Formula; System; Method; Remark; Total electron-impact ionization cross section at 200 eV [Å²]; Total electron-impact ionization cross section at 500 eV [Å²]; Total electron-impact ionization cross section at 1000 eV [Å²]
gaseous BrF2; name: bromine difluoride; binary-encounter-Bethe (BEB) theory on Hartree-Fock orbitals with an ωB97M-V threshold; not checked against measurements; 4.56; 2.92; 1.83
gaseous HCOF; name: formyl fluoride; binary-encounter-Bethe (BEB) theory on Hartree-Fock orbitals with an ωB97M-V threshold; not checked against measurements; 3.66; 2.38; 1.51
gaseous LaF3; name: lanthanum trifluoride; binary-encounter-Bethe (BEB) theory on Hartree-Fock orbitals with an ωB97M-V threshold; "not checked against measurements; Hartree-Fock's electronic state may differ from DFT's"; 6.72; 4.38; 2.77
gaseous RuO4; name: ruthenium tetroxide; binary-encounter-Bethe (BEB) theory on Hartree-Fock orbitals with an ωB97M-V threshold; "not checked against measurements; its ionization threshold is unsure; Hartree-Fock's electronic state may differ from DFT's"; 7.65; 4.94; 3.12